{"compound": "alpha-alumina", "space_group": "R-3c", "system": "C_O–Zn_Al center, charge 0, spin 1/2, about C1 symmetry, nucleus: O with 4 Al at 1.83 to 1.98 Å, 2.5 Å from the atom with the most spin", "method": "DD-PBE0 on HSE06 geometries", "remark": "this charge is never the stable one", "¹⁷O isotropic hyperfine coupling constant [MHz]": -23.7, "anisotropic ¹⁷O hyperfine coupling constant b (A∥ = a + 2b) [MHz]": -9.02, "electric quadrupole interaction constant eQV_zz/h of O-17 [MHz]": 2.67, "spin density integrated over the atom's Voronoi cell [electrons]": 0.052}
{"compound": "HfO2 (hafnium oxide)", "space_group": "Pca2_1", "system": "Ti_Hf, charge +2, spin 1, about C1 symmetry, nucleus: O with 1 Ti at 1.91 Å and 2 Hf at 2.23 to 2.54 Å, 2.78 Å from the atom with the most spin", "method": "r2SCAN on HSE06 geometries", "remark": "a lower, rearranged state exists; the electron may be partly the host's own; in a test radical the isotropic part was over 25% off the all-electron value", "¹⁷O isotropic hyperfine coupling constant [MHz]": -35.9, "anisotropic ¹⁷O hyperfine coupling constant b (A∥ = a + 2b) [MHz]": -36.1}